DFT results

1. SrPd4Sn2 in P42/mnm: r2SCAN Drude plasma energy ħΩ_p 4.21 eV, Fermi velocity vF (rms) 4.70 ×10⁵ m/s, ρλ 14.6 ×10⁻¹⁶ Ω m², smallest intraband plasma frequency 3.79 eV, ħω_p (max) 4.93 eV, best-axis ρλ 13.0 ×10⁻¹⁶ Ω m²
2. Sr3Mg6In5 in Immm: r2SCAN Drude plasma energy ħΩ_p 3.41 eV, Fermi velocity vF (rms) 4.85 ×10⁵ m/s, ρλ 23.4 ×10⁻¹⁶ Ω m², smallest intraband plasma frequency 2.37 eV, ħω_p (max) 3.85 eV, best-axis ρλ 18.7 ×10⁻¹⁶ Ω m²
3. Y3CuS in Pnma: r2SCAN Drude plasma energy ħΩ_p 1.82 eV, Fermi velocity vF (rms) 2.67 ×10⁵ m/s, ρλ 42.6 ×10⁻¹⁶ Ω m², smallest intraband plasma frequency 0.97 eV, ħω_p (max) 2.76 eV, best-axis ρλ 19.0 ×10⁻¹⁶ Ω m²
4. Li5ScPd6 in Cmmm: r2SCAN Drude plasma energy ħΩ_p 5.62 eV, Fermi velocity vF (rms) 8.82 ×10⁵ m/s, ρλ 14.5 ×10⁻¹⁶ Ω m², smallest intraband plasma frequency 5.08 eV, ħω_p (max) 5.93 eV, best-axis ρλ 13.0 ×10⁻¹⁶ Ω m²
5. ordered YTe0.75S0.25 in Cmmm: r²SCAN+rVV10 Drude plasma energy ħΩ_p 2.45 eV, Fermi velocity vF (rms) 4.14 ×10⁵ m/s, ρλ 36.9 ×10⁻¹⁶ Ω m², smallest intraband plasma frequency 1.73 eV, ħω_p (max) 3.28 eV, best-axis ρλ 22.8 ×10⁻¹⁶ Ω m²
6. SrRu4Sn6 in I-42m: r2SCAN Drude plasma energy ħΩ_p 0.99 eV, Fermi velocity vF (rms) 1.26 ×10⁵ m/s, ρλ 72.6 ×10⁻¹⁶ Ω m², smallest intraband plasma frequency 0.86 eV, ħω_p (max) 1.22 eV, best-axis ρλ 48.5 ×10⁻¹⁶ Ω m²
7. CaLa3Co in Pm-3m: r2SCAN Drude plasma energy ħΩ_p 2.20 eV, Fermi velocity vF (rms) 2.31 ×10⁵ m/s, ρλ 25.6 ×10⁻¹⁶ Ω m²
8. ScHfPd2 in P4/mmm: r2SCAN Drude plasma energy ħΩ_p 6.16 eV, Fermi velocity vF (rms) 5.74 ×10⁵ m/s, ρλ 7.73 ×10⁻¹⁶ Ω m², smallest intraband plasma frequency 6.03 eV, ħω_p (max) 6.40 eV, best-axis ρλ 7.54 ×10⁻¹⁶ Ω m²